Calculated properties

When GaIn2O6Sc in R3 is calculated with DFT-PBE (remark: doubtful: it includes the strain energy of another functional's geometry), the energy of mixing from ScIn3O6 and ScGa3O6 in the R3 structure is 9.347 meV/atom.